Simulation summary

AFQMC on cohesion (with the RPA's size correction) run on ordered Mg0.8Zn0.2O (C2/m, #12) finished: E_coh (AFQMC) = 4.883 eV per atom, fraction of the cohesive energy due to electron correlation = 32 %
AFQMC on cohesion (with the RPA's size correction) run on SrMg3GeN4 (Cm, #8) finished: E_coh (AFQMC) = 4.15 eV per atom, fraction of the cohesive energy due to electron correlation = 46 %
AFQMC on cohesion (with the RPA's size correction) run on PbF2 (Fm-3m) finished: E_coh (AFQMC) = 4.18 eV per atom, fraction of the cohesive energy due to electron correlation = 40 % [expt.: PbF2 (PbCl2 type, Pnma): cohesive energy 244.2 kcal/mol, or 3.53 eV per atom]
AFQMC on cohesion (with the RPA's size correction) run on barium zinc oxysulfide (Cmcm, #63) finished: E_coh (AFQMC) = 4.331 eV per atom, fraction of the cohesive energy due to electron correlation = 36 %
AFQMC on cohesion (with the RPA's size correction) run on ScAsO3 (R3c) finished: E_coh (AFQMC) = 5.384 eV per atom, fraction of the cohesive energy due to electron correlation = 44 %
AFQMC on cohesion (with the RPA's size correction) run on ilmenite-type LiAsO3 (R-3) finished: E_coh (AFQMC) = 4.372 eV per atom, fraction of the cohesive energy due to electron correlation = 50 %
AFQMC on cohesion (with the RPA's size correction) run on SrCa2Sb2 (P-3m1, #164) finished: E_coh (AFQMC) = 3.355 eV per atom, fraction of the cohesive energy due to electron correlation = 38 %
AFQMC on cohesion (with the RPA's size correction) run on Ca2Mg(BO3)2 (C2/m) finished: E_coh (AFQMC) = 6.166 eV per atom, fraction of the cohesive energy due to electron correlation = 28 %
AFQMC on cohesion (with the RPA's size correction) run on Cs2Mg2Te3 (C2/m, #12) finished: E_coh (AFQMC) = 2.90 eV per atom, fraction of the cohesive energy due to electron correlation = 34.8 %
AFQMC on cohesion (with the RPA's size correction) run on AgAlO2 (P63/mmc) finished: E_coh (AFQMC) = 5.15 eV per atom, fraction of the cohesive energy due to electron correlation = 38 %
AFQMC on cohesion (with the RPA's size correction) run on Mg2O(SO4) (C2/m, #12) finished: E_coh (AFQMC) = 4.80 eV per atom, fraction of the cohesive energy due to electron correlation = 38 %
AFQMC on cohesion (with the RPA's size correction) run on LiCaMgSiN3 (C2/m, #12) finished: E_coh (AFQMC) = 4.66 eV per atom, fraction of the cohesive energy due to electron correlation = 40 %
AFQMC on cohesion (with the RPA's size correction) run on elpasolite Rb2NaGaF6 finished: E_coh (AFQMC) = 4.18 eV per atom, fraction of the cohesive energy due to electron correlation = 28.7 %
AFQMC on cohesion (with the RPA's size correction) run on Li2SrSiTe4 (I-42m, #121) finished: E_coh (AFQMC) = 3.41 eV per atom, fraction of the cohesive energy due to electron correlation = 38 %
AFQMC on cohesion (with the RPA's size correction) run on NaSrP (F-43m, #216) finished: E_coh (AFQMC) = 3.02 eV per atom, fraction of the cohesive energy due to electron correlation = 40 %
AFQMC on cohesion (with the RPA's size correction) run on tetragonal caesium azide (I4/mcm, #140) finished: E_coh (AFQMC) = 3.933 eV per atom, fraction of the cohesive energy due to electron correlation = 62 %
AFQMC on cohesion (with the RPA's size correction) run on Ba2ZnTeO6 (Fm-3m, #225) finished: E_coh (AFQMC) = 4.664 eV per atom, fraction of the cohesive energy due to electron correlation = 46 %
AFQMC on cohesion (with the RPA's size correction) run on n = 2 Ruddlesden–Popper Sr3Ti2O7 finished: E_coh (AFQMC) = 6.094 eV per atom, fraction of the cohesive energy due to electron correlation = 37 %
AFQMC on cohesion (with the RPA's size correction) run on K2NaAs (P63/mmc, #194) finished: E_coh (AFQMC) = 1.89 eV per atom, fraction of the cohesive energy due to electron correlation = 53.7 %
AFQMC on cohesion (with the RPA's size correction) run on MgGa2SnN4 (I-4) finished: E_coh (AFQMC) = 4.35 eV per atom, fraction of the cohesive energy due to electron correlation = 48.5 %
AFQMC on cohesion (with the RPA's size correction) run on chalcopyrite copper aluminum selenide finished: E_coh (AFQMC) = 3.928 eV per atom, fraction of the cohesive energy due to electron correlation = 41 %
AFQMC on cohesion (with the RPA's size correction) run on HgWO4 (C2/c) finished: E_coh (AFQMC) = 5.054 eV per atom, fraction of the cohesive energy due to electron correlation = 54 %
AFQMC on cohesion (with the RPA's size correction) run on Al2CS (I-42d, #122) finished: E_coh (AFQMC) = 5.18 eV per atom, fraction of the cohesive energy due to electron correlation = 32 %
AFQMC on cohesion (with the RPA's size correction) run on BaSiN2 (Cmce, #64) finished: E_coh (AFQMC) = 5.44 eV per atom, fraction of the cohesive energy due to electron correlation = 41 %